Calculated properties

Crystal  Space group  Functional  Mixing energy relative to Sr4CdInSi2 and Sr4CdInSn2 in the Pmm2 structure [meV/atom]
Sr4CdInSnSi  Cm  DFT-r2SCAN  6.185